Simulation summary

ordered CoGa0.8Al0.2 (110) in #123, 6.0 Å film
functional: HSEsol
remark: doubtful: it includes the strain energy of another functional's geometry
surface formation energy: 2.20 J m⁻²

NiCu8 in I4/mmm, (001) surface, 3.6 Å film
functional: AM05
remark: doubtful: it includes the strain energy of another functional's geometry
surface formation energy: 2.29 J m⁻²

Ti4CrAlN2 (11-20) in #187, 4.4 Å film
functional: GGA-PBEsol
surface formation energy: 2.36 J m⁻²

RbAgGaF6 (100) in #5, 8.6 Å film
functional: SevenNet-0 (machine-learned potential)
remark: doubtful
surface formation energy: 0.27 J m⁻²

CaY5Ru4 (110) in #123, 9.6 Å film
functional: GGA-PBEsol
surface formation energy: 1.37 J m⁻²

Hf4InC2As (11-20) in #187, 5.0 Å film
functional: HSE06 hybrid DFT
remark: doubtful: it includes the strain energy of another functional's geometry
surface formation energy: 2.28 J m⁻²

BaLa2O2 in I4/mmm, (101) surface, 8.1 Å film
functional: WC
surface formation energy: 0.74 J m⁻²

SrPdSi in P213, (001) surface, 9.7 Å film
functional: HSE06 hybrid DFT
remark: doubtful: it includes the strain energy of another functional's geometry
surface formation energy: 1.10 J m⁻²

MgVN2 (11-20) in #166, 5.8 Å film
functional: GGA-PBEsol
surface formation energy: 2.07 J m⁻²

HgZn3Se4 in P3m1, (11-20) surface, 10.1 Å film
functional: r2SCAN meta-GGA
surface formation energy: 0.26 J m⁻²

SrTiO3 (100) in #11, 21.5 Å film
functional: OFR2
remark: doubtful: it includes the strain energy of another functional's geometry
surface formation energy: 0.94 J m⁻²

Mg4La2AuAg in Amm2, (110) surface, 9.9 Å film
functional: HSE06 hybrid DFT
remark: doubtful: it includes the strain energy of another functional's geometry
surface formation energy: 1.10 J m⁻²

kagome FeGe (10-11), 4.8 Å film
functional: HSE06 hybrid DFT
remark: doubtful: it includes the strain energy of another functional's geometry
surface formation energy: 1.33 J m⁻²

Zr4Ag3 in I4/mmm, (100) surface, 8.4 Å film
functional: EAM (force field)
surface formation energy: 1.47 J m⁻²

Au5Ag4Zn (110) in #123, 8.1 Å film
functional: GGA-PBEsol
surface formation energy: 1.17 J m⁻²

Ag5Al6 in C2/m, (001) surface, 13.3 Å film
functional: HISS
remark: doubtful: it includes the strain energy of another functional's geometry
surface formation energy: 1.22 J m⁻²

α-Sr2VO4 (100), 7.6 Å film
functional: r2SCAN meta-GGA
surface formation energy: 1.11 J m⁻²

MnGa2O4 in C2/m, (110) surface, 5.7 Å film
functional: GGA-PBEsol
remark: not the ground state
surface formation energy: 0.84 J m⁻²

MoGeSi in P4/nmm, (100) surface, 6.8 Å film
functional: HISS
remark: doubtful: it includes the strain energy of another functional's geometry
surface formation energy: 2.35 J m⁻²

NiAgSe3 (010) in #12, 5.8 Å film
functional: DFT-LDA
remark: doubtful: it includes the strain energy of another functional's geometry
surface formation energy: 0.79 J m⁻²

Rh2ZnGe in Fm-3m, (110) surface, 10.6 Å film
functional: r2SCAN meta-GGA
surface formation energy: 1.24 J m⁻²

HfCoSi3 (100) in #65, 7.6 Å film
functional: vdW-DF-cx
remark: doubtful: it includes the strain energy of another functional's geometry
surface formation energy: 2.16 J m⁻²

MnFe3 (0001) in #194, 7.8 Å film
functional: TM
remark: doubtful: it includes the strain energy of another functional's geometry
surface formation energy: 2.40 J m⁻²

Pd3CuGa2 (010) in #72, 13.1 Å film
functional: GGA-PBEsol
surface formation energy: 1.24 J m⁻²

NbFeIrAl (110) in #216, 8.6 Å film
functional: HSE06 hybrid DFT
remark: doubtful: it includes the strain energy of another functional's geometry
surface formation energy: 1.69 J m⁻²

Fe3Co2Pd in P4/mmm, (110) surface, 3.8 Å film
functional: SevenNet-0 (machine-learned potential)
surface formation energy: 1.64 J m⁻²

Cs2Cd2SnTe4 (010) in #12, 4.6 Å film
functional: r2SCAN meta-GGA
surface formation energy: 0.23 J m⁻²

Sr2LaRh in R3m, (11-20) surface, 4.1 Å film
functional: N12
remark: doubtful: it includes the strain energy of another functional's geometry
surface formation energy: 0.48 J m⁻²

ScCoC2 (100) in #129, 8.3 Å film
functional: MACE-MPA-0 (machine-learned potential)
surface formation energy: 2.04 J m⁻²

Sc4C2SbTe (11-20) in #187, 5.2 Å film
functional: TM
remark: doubtful: it includes the strain energy of another functional's geometry
surface formation energy: 1.61 J m⁻²

TiAuAl in P63/mmc, (11-20) surface, 4.4 Å film
functional: HSE06 hybrid DFT
remark: doubtful: it includes the strain energy of another functional's geometry
surface formation energy: 1.63 J m⁻²

Co4Pd2Ni (11-20) in #160, 6.4 Å film
functional: MACE-MPA-0 (machine-learned potential)
surface formation energy: 1.87 J m⁻²